Calculated properties

* Pnma TaVO5(010) on Fd-3m Si(111), fit 2: r²SCAN+rVV10 shortest nearest-neighbor distance across the interface 1.67 Å